r2SCAN (VASP) run on cubic Si [Fd3̄m], Pb on Si's site at the coherent twin boundary on (111), q = 0 finished: Bader charge of Pb (on the site nearest the fault plane) = -0.2 e, shortest Pb-Si distance (on the site nearest the fault plane) = 2.578 Å, displacement of Pb off its site (on the site nearest the fault plane) = 0.01 Å, Bader charge of Pb (far from the fault) = -0.2 e, shortest Pb-Si distance (far from the fault) = 2.575 Å, displacement of Pb off its site (far from the fault) = 0.00 Å
r2SCAN run on interstitial Pb in amorphous Pd₇₈Cu₆Si₁₆, inserted into the largest voids, then relaxed, average over sites (remark: a learned potential made the glass) finished: Bader charge of Pb (at rest) = 0.60 e, Bader volume of Pb (at rest) = 18.4 Å³, magnetic moment of Pb (at rest) = 0.0 μB, distance from Pb to its nearest atom (at rest) = 2.71 Å